{"compound": "C₁₀H₈N₆", "space_group": "P2₁/c", "system": "[100], [010] shear strain component = +3.38%", "method": "EV93", "theoretical energy band gap [eV]": 3.14}
{"compound": "Ba₂HgMoO₆", "space_group": "I4/m", "method": "HSE06", "remark": "doubtful: two programs disagree under PBEsol", "theoretical energy band gap [eV]": 2.97}